Calculated properties

compound; method; remark; E_th (thermochemical, 0 K) [eV]
gas-phase DEA pathway of Sc(OH)2 with Sc(OH)⁻ as the ionic fragment and OH as the neutral fragment; B2GP-PLYP-D3(BJ)//ωB97X-D3(BJ); not checked against measurements; 4.79